Computed values

| formula | symmetry | system | method | result |
|---|---|---|---|---|
| Hf$_{2}$Ta$_{3}$Ge$_{4}$ | P2$_{1}$/c | germanium-site antimony (next to 1 Ge, 4 Hf and 4 Ta), substitution level 1/16 | GGA-PBEsol | density of states within about 0.4 eV of the Fermi level 0.399 states/eV per atom |
| HfWC | P31m | - | GGA-PBEsol | density of states within about 0.4 eV of the Fermi level 0.469 states/eV per atom |
| HfNi$_{2}$Si$_{2}$ | I4/mmm | - | GGA-PBEsol | density of states within about 0.4 eV of the Fermi level 0.553 states/eV per atom |
| chromium monosilicide | P4/nmm | neutral vacant silicon site, supercell of 32 atoms | r²SCAN | density of states within about 0.4 eV of the Fermi level 0.453 states/eV per atom |
| Nb$_{4}$ZnSi | P4/mcc | - | HSE | density of states within about 0.4 eV of the Fermi level 0.539 states/eV per atom |
| Cu$_{3}$NiO$_{4}$ | Fmmm | - | rev-vdW-DF2 | density of states within about 0.4 eV of the Fermi level 0.580 states/eV per atom; spin polarisation near the Fermi level 0.89 %; largest spin moment on one atom 0.276 μB |
| SrCa$_{3}$Au$_{4}$ | P4/mmm | neutral calcium antisite on the gold site, supercell of 32 atoms | HSEsol | density of states within about 0.4 eV of the Fermi level 0.555 states/eV per atom |
| copper(I) telluride | C2/m | neutral vacant copper site (11-fold site), supercell of 24 atoms | rVV10 | density of states within about 0.4 eV of the Fermi level 0.306 states/eV per atom |
| TaWSe3Te | P-6m2 | neutral Ta vacancy, 36-atom cell | TM | density of states within about 0.4 eV of the Fermi level 0.347 states/eV per atom |
| Co$_{2}$NiCu | I-4m2 | neutral vacant cobalt site (site 1 of 2), supercell of 32 atoms | GGA-PBEsol | density of states within about 0.4 eV of the Fermi level 1.142 states/eV per atom; spin polarisation near the Fermi level -67.15 %; net spin moment of the cell 29.37 μB; largest spin moment on one atom 1.744 μB |
| AuInSn | P4$_{2}$/mmc | tin-site magnesium, substitution level 1/8 | r2SCAN-L | density of states within about 0.4 eV of the Fermi level 0.364 states/eV per atom |
| VCr3 | Cmcm | neutral C interstitial, 32-atom cell | DFT-LDA | density of states within about 0.4 eV of the Fermi level 0.666 states/eV per atom |